crystal	symmetry	case	functional	remark	surface energy per unit area [J m-2]
D022 NbAl₃	I4/mmm, no. 139	(112)-oriented surface	r2SCAN+rVV10	-	2.02
BaMg2S3	Immm	(103) surface	r2SCAN	-	0.63
Ca₅Ag₂Bi	I4/mcm, no. 140	(105)-oriented surface	r2SCAN	-	0.61
HgAu₂SiTeSe₃	Cm, no. 8	(201̄)-oriented surface	r2SCAN+rVV10	may be polar	0.36
MgSn₂O₅	Cmcm, no. 63	(110)-oriented surface	r2SCAN	-	0.90
CaZnBi2	I4/mmm	(001) surface	r2SCAN	-	0.67
sinhalite (MgAlBO₄)	-	(100)-oriented surface	r2SCAN	-	1.50
Cu₄Se₅S	Pmmn, no. 59	(021)-oriented surface	r2SCAN	-	0.31
Cd₄ZnTe₅	I4̄, no. 82	(121)-oriented surface	r2SCAN	-	0.39
CdTiO3	Pna21	(111) surface	r2SCAN	-	1.24
Cs₂AgYBr₆	I4/m, no. 87	(101)-oriented surface	r2SCAN	-	0.16
In₂Si₂O₇	C2/m, no. 12	(201̄)-oriented surface	r2SCAN	-	1.25
HfPt₈	I4/mmm, no. 139	(211)-oriented surface	r2SCAN+rVV10	-	2.54
CdSe	P3221	(10-10) surface	r2SCAN+rVV10	-	0.49
Y4C2F	Imma	(101) surface	r2SCAN	-	1.21
Be₂Sn₂As₃P	C2, no. 5	(111̄)-oriented surface, different surface termination	r2SCAN	-	0.88
Ge₂TeS	Pm, no. 6	(010)-oriented surface	r2SCAN+rVV10	-	0.43
full-Heusler ScNi₂In	-	(331)-oriented surface, spin-restricted	r2SCAN	-	1.60
LiTa₃O₈	C2/c, no. 15	(111̄)-oriented surface	r2SCAN	-	1.18
ZrW₄O₁₂	P2₁/c, no. 14	(211̄)-oriented surface, different surface termination	r2SCAN+rVV10	-	0.98
HgZn3Te4	Pmn21	(210) surface	r2SCAN	-	0.23
BaAgZn	P6̄m2, no. 187	(112̄2)-oriented surface	r2SCAN	-	0.56
Gd₂CuO₄	I4/mmm, no. 139	(105)-oriented surface	r2SCAN	may be polar	1.12
PdS2Cl6	P-1	(10-1) surface	r2SCAN+rVV10	-	0.18
VW₃	Immm, no. 71	(011)-oriented surface	r2SCAN	-	3.82
Mn3O5(OH)	Cm	(201) surface	r2SCAN	may be polar	0.76
Cs3PdF5	P4/mbm	(201) surface	r2SCAN+rVV10	may be polar	0.45
Ag2ZnSiS4	Pc	(010) surface	r2SCAN+rVV10	-	0.41
Ta₄GeB	P4/mcc, no. 124	(101)-oriented surface	r2SCAN	-	2.92
Fe9ZnGe2	P4/mmm	(001) surface	r2SCAN	-	2.04
Ag₂MgSiTeS₃	Cm, no. 8	(001)-oriented surface	r2SCAN	-	0.34
LaNiIn4	Cmcm	(130) surface, no spin	r2SCAN	-	0.90